First-principles data

compound  symmetry  system  functional  result
SrAl2Zn2Ga2  R-3m  on the lattice of SrMg2Zn2Ga2  r2SCAN  mean nearest-neighbour distance 2.744 Å; ⟨dNN⟩ (Al site, 10-fold coordination) 2.815 Å
bcc tantalum metal  -  +4.5% [110]/[001] shear strain  r2SCAN  mean nearest-neighbour distance 2.802 Å; shortest Ta–neighbor distance in the first coordination shell 2.802 Å; maximum first-shell bond length around tantalum 2.923 Å
ScCrCu₂O₄  P2/m, #10  keeping the Cu₂CrGaO₄ lattice  PBEsol  mean nearest-neighbour distance 1.852 Å; ⟨dNN⟩ (Sc site, 6-fold coordination) 2.030 Å
FeZn₅V₂  C222, #21  keeping the V₂AlZn₅ lattice  r2SCAN  mean nearest-neighbour distance 2.649 Å; ⟨dNN⟩ (Fe site, 12-fold coordination) 2.739 Å